Crystal, Symmetry, Method, Electronic DOS in a window of about ±0.2 eV centered on the Fermi energy [states/eV per atom]
TaVN2, Pmm2, PBE, 0.093